First-principles data

Lu8Y7FeO16(O2)8 in Cm was studied in PBE0 (remark: the magnetic order is undecided), where its magnetic moment equals 0.10 μB per atom. Within r2SCAN, Cd2SnSiP4 in I-4 is found to have a magnetic moment of 0.00 μB per atom. Ag2GaAlSe4 in I-4 was studied in r2SCAN, where its magnetic moment equals 0.00 μB per atom. NaBi4Te7 in P-3m1 was studied in r2SCAN+rVV10, where its magnetic moment equals 0.00 μB per atom. Ca2Pt3O8 in R-3m was studied in HSE06, where its magnetic moment equals 0.00 μB per atom. Th2S3-type Ti2O3 in Pnma was studied in r2SCAN, where its magnetic moment equals 0.00 μB per atom. Mg15SnB144N16 in R3m was studied in r2SCAN, where its magnetic moment equals 0.00 μB per atom. Ru5Ir4 in R-3m was studied in r2SCAN, where its magnetic moment equals 0.00 μB per atom.